Simulation summary

Zn5Hg2MgTe8 in #156 by PET-OMAD-S+D3(BJ) (machine-learned potential) => stiffness matrix element C44 14.47 GPa, Hill-averaged Poisson ratio 0.345, longitudinal sound velocity v_l (polycrystalline) 3.361 km/s, aggregate shear-wave velocity V_S 1.633 km/s, Debye characteristic temperature from elastic data 177.6 K
BeCdZn2Te4 in R3m by r2SCAN+D3(BJ)-ATM+SOC => ΔE_f -0.46 eV atom⁻¹
Ag3CuNi in #8, pressure: 16 GPa by PBEsol => D(E) averaged from about 0.2 eV below to about 0.2 eV above E_F 0.392 states/eV per atom
Zn2SnCdTe4 in #82, uniaxial [001] strain of +0.75% by PET-OMat-S (machine-learned potential) => atomic volume 35.2 Å³/atom
Co2Cu2Ti in #139 by PBEsol => lowest zone-centre optic mode frequency (negative when imaginary) 157.3 cm⁻¹
TaNi2Si2 in I4/mmm by PBEsol => ΔE_f -0.58 eV atom⁻¹
ZrSnCl6 in #148 by HSE06 => calculated direct band gap 3.363 eV
Zr3Zn in #187 by HSE06 => D(E) averaged from about 0.2 eV below to about 0.2 eV above E_F 0.747 states/eV per atom, mean magnitude of the group velocity on the Fermi surface 3.544 10⁵ m/s, stiffness matrix element C11 110.3 GPa, stiffness matrix element C12 68.00 GPa, stiffness matrix element C13 64.29 GPa, stiffness matrix element C33 149.1 GPa
Rh2O3(II)-type Ga2O3, +1% (010) biaxial strain, out-of-plane dimension fixed by MACE-MPA-0 (machine-learned potential) => energy relative to the unstrained structure 2.688 meV atom⁻¹, average in-plane stress (tensile positive) 4.315 GPa
SrBaRbO6Cl in #160 by PBEsol => bulk modulus 59 GPa
Ca2HfVSb4 in P2/m by HSE06 => calculated E_gap 0.00 eV
Si2ZrTiO8 in Imm2 by r2SCAN => atomic volume 9.7 Å³/atom